DFT results

Q: What does r²SCAN give for Ti2Li4O5 in Cmmm?
A: The formation energy is -2.59 eV per atom.

Task: estimate the r²SCAN result for Ru3Ba2O10 in C2/m.
Answer: density 6.29 g/cm³, energy above competing phases 24 meV/atom, cohesive energy 5.13 eV/atom and states at Fermi level 0.32 per eV per atom

Task: estimate the derived from AMSET without the carriers' screening of phonons (r2SCAN's bands fitted to HSE06's, with spin-orbit coupling), and from the phonons' Boltzmann equation (r2SCAN) result for chalcopyrite SnMgP2.
Answer: peak figure of merit with electrons at 900 K for the lattice scaled from 300 K 0.369

Task: estimate the Meep, on r2SCAN result for Sr4Pd5Zn3 in Pm.
Answer: wire-grid extinction ratio at 248 nm 11.5 dB and wire-grid transmittance at 248 nm 36 %

Task: estimate the r²SCAN result for La4O4S3 in Amm2.
Answer: magnetic moment 0.00 μB per atom

Q: What does r²SCAN give for ordered Hg0.2Cd0.8Te in R3m?
A: The formation energy is -0.50 eV per atom.

Q: What does r²SCAN give for the (10-11) surface of Hf2TlC in P63/mmc?
A: The surface energy is 1.99 J/m².

Q: What does r²SCAN give for Zr5Sc2O13 in R3?
A: The density is 5.48 g/cm³, the energy above competing phases is 42 meV/atom and the cohesive energy is 7.40 eV/atom.
In experiments on Zr5Sc2O13 (R-3), the density is 5420 kg/m³, or 5.42 g/cm³.